crystal & space group & case & theory & ΔH$_{f}$ [eV per atom] & measured \\
\hline
Ca$_{4}$Cu$_{8}$H & Pm & spin polarisation off & r2SCAN meta-GGA & -0.09 & - \\
TiNbSi$_{3}$Sb & Pmmn & - & r2SCAN meta-GGA & -0.50 & - \\
Sc$_{2}$MgZrAs$_{4}$ & I4/mmm & - & BEEF-vdW & -1.04 & - \\
TiP$_{2}$O$_{7}$ & P2$_{1}$ & - & r2SCAN+rVV10 & -2.71 & - \\
Al4SiO4 & Cmc21 & - & r2SCAN meta-GGA & -2.26 & - \\
half-Heusler TiPtSn & F-43m & - & r2SCAN+rVV10 & -0.93 & - \\
LaH$_{2}$ & P3m1 & - & r2SCAN+rVV10 & -0.72 & LaH2 (Fm-3m): formation enthalpy = -0.717 eV/atom (dissociation pressure) \\
VCoAs & Pnma & - & r2SCAN meta-GGA & -0.44 & - \\